DFT results

Within HSE06//r2SCAN+rVV10, the reaction HCl(g) → HCl(surface, split or whole) on pristine 4H-SiC(11-20) slab after HCl adsorption at 0.9 per nm² (cell area 1.07 nm²) (remark: r2SCAN+rVV10 missed its lab check on metals) is found to have a mean ΔE_rxn from zero up to this coverage of -3.21 eV.
Within rev-vdW-DF2//r2SCAN+rVV10, the reaction H(surface) + 1/2 Br2(g) → Br(surface) + 1/2 H2(g) on H-terminated Ge(111) (one H per top Ge atom) with 7.2 H per nm² replaced by Br (cell area 1.25 nm²) (remark: r2SCAN+rVV10 missed its lab check on metals) is found to have a mean ΔE_rxn from zero up to this coverage of -1.25 eV.
The reaction 1/2 H2(g) → H(surface) on reconstructed clean β-Si3N4(0001) surface after adsorption of 5.3 H/nm² (cell area 1.50 nm²) was studied in RPBE//r2SCAN+rVV10 (remark: not checked against measurements; a rebuilt layer, which a real surface needn't reach; its edge-sharing tetrahedra may be unusually reactive), where its mean ΔE_rxn from zero up to this coverage equals -1.13 eV and its incremental reaction energy, averaged from 4.0 per nm² up to this coverage equals -0.80 eV.
Within rev-vdW-DF2//r2SCAN+rVV10, the reaction H(g) → H(surface) on initially bare Au(100), after adsorbing 0.7 H per nm² (1.34 nm² cell) (remark: r2SCAN+rVV10 missed its lab check) is found to have a mean ΔE_rxn from zero up to this coverage of -2.32 eV.
Within r2SCAN+rVV10, the reaction N(g) → N(surface) on N-covered Si(100) at 13.5 N atoms/nm², starting from the clean p(2×2) buckled-dimer surface (cell area 1.18 nm²) (remark: this method missed its lab check on metals; a rebuilt layer, which a real surface needn't reach) is found to have a mean ΔE_rxn from zero up to this coverage of -6.50 eV.
The reaction HBr(g) → Br(surface) + 1/2 H2(g) on bare Mo(100) following bromine adsorption, 5.1 × 10¹⁴ cm⁻² Br added (cell area 0.79 nm²) was studied in r2SCAN+rVV10 (remark: this method missed its lab check; r2SCAN+rVV10's magnetism here may be an artefact), where its mean ΔE_rxn from zero up to this coverage equals -2.72 eV.
Within RPBE//r2SCAN+rVV10, the reaction 1/2 O2(g) → O(surface) on reconstructed clean C54-TiSi2(001) after adsorption of 0.6 O per nm² (cell area 1.57 nm²) (remark: not checked against measurements; a rebuilt layer, which a real surface needn't reach) is found to have a mean ΔE_rxn from zero up to this coverage of -3.81 eV.
The reaction HF(g) → HF(surface, split or whole) on HF-adsorbed fluorinated m-HfO2(-111) (rearranged, with surface F, 4.6 HF/nm²) (cell area 1.31 nm²) was studied in RPBE//r2SCAN+rVV10 (remark: not checked against measurements; a rebuilt layer, which a real surface needn't reach), where its mean ΔE_rxn from zero up to this coverage equals -0.87 eV and its incremental reaction energy, averaged from 3.1 per nm² up to this coverage equals -0.73 eV.